1. In0.3125Ga0.6875As0.9375P0.0625/Al0.75In0.25P heterojunction, (001) orientation, at the in-plane lattice constant of Al0.75In0.25P: HSE06+SOC ΔEc (Al0.75In0.25P relative to In0.3125Ga0.6875As0.9375P0.0625) 0.151 eV, ΔEv (In0.3125Ga0.6875As0.9375P0.0625 relative to Al0.75In0.25P) 1.06 eV, calculated band gap Eg of In0.3125Ga0.6875As0.9375P0.0625 0.987 eV, calculated band gap Eg of Al0.75In0.25P 2.20 eV